Si0.5Ge0.5(100) (2×1), H-capped on every dimer atom, with 4.9 nm⁻² of the H exchanged for Cl, recoil ejection of GeCl from the surface, kick along the outward normal to the group GeCl as a whole, which has 2 Ge-Si and 1 Ge-Ge bonds to the surface and whose Ge lies 2.10 Å below the highest atom, 1.22 nm² cell at 0 K, one trajectory after a recoil of 7.221 eV by r²SCAN molecular dynamics → Δz of GeCl at 16.19 fs 0.57 Å, Δz of GeCl at 31.59 fs 1.04 Å, Δz of GeCl at 51.39 fs 1.54 Å, Δz of GeCl at 75.59 fs 2.03 Å, Δz of GeCl at 104.19 fs 2.52 Å, Δz of GeCl at 139.39 fs 3.01 Å